- Rb2NiVS4 (Fddd, no. 70): r2SCAN+rVV10 splitting between the top valence band and the next same-spin band 0.16 eV
- Ca2CoF7 (Pnma, no. 62): r2SCAN+U splitting between the top valence band and the next same-spin band 0.00 eV
- KTcBr5 (P-1): r2SCAN+rVV10 splitting between the top valence band and the next same-spin band 0.03 eV
- BaAg2CuV2O8 (P-1): r²SCAN splitting between the top valence band and the next same-spin band 0.02 eV
- CaZnNp2O8 (Cmmm, no. 65): r²SCAN splitting between the top valence band and the next same-spin band 0.00 eV
- Ag2CrS2F (P-3m1): r²SCAN splitting between the top valence band and the next same-spin band 0.00 eV
- K3ThU2O9 (P3m1): r2SCAN+U splitting between the top valence band and the next same-spin band 1.02 eV, absolute VBM↑–VBM↓ separation 0.96 eV
- Sc2CrVO6 (R3, no. 146): r2SCAN+U splitting between the top valence band and the next same-spin band 0.00 eV
- Cs4CaNi3F12 (R-3m, no. 166): r2SCAN+U splitting between the top valence band and the next same-spin band 0.00 eV, absolute VBM↑–VBM↓ separation 0.17 eV
- Cs3TiTe3 (C2/m): r2SCAN+rVV10 splitting between the top valence band and the next same-spin band 1.20 eV
- Mn3O2F4 (P42/mnm, no. 136): r2SCAN+U splitting between the top valence band and the next same-spin band 0.04 eV
- Na3Pb2USe6 (C2/m, no. 12): r2SCAN+rVV10 splitting between the top valence band and the next same-spin band 0.00 eV
- CeAl(BO3)2 (R-3, no. 148): r2SCAN+U splitting between the top valence band and the next same-spin band 2.52 eV, absolute VBM↑–VBM↓ separation 2.54 eV
- PdClF2 (P1, no. 1): r²SCAN splitting between the top valence band and the next same-spin band 0.36 eV
- MgCoF5 (P21/c, no. 14): r2SCAN+U splitting between the top valence band and the next same-spin band 0.00 eV
- V3SiS6 (P63/mcm): r²SCAN splitting between the top valence band and the next same-spin band 0.00 eV